DFT results

Crystal, Symmetry, Case, Functional, Strain energy per atom [meV/atom], Uniaxial stress σ (positive in tension) [GPa]
Ga2AlN3, "P3m1, trigonal", +2% [0001] uniaxial strain, r2SCAN, 5.294, 7.859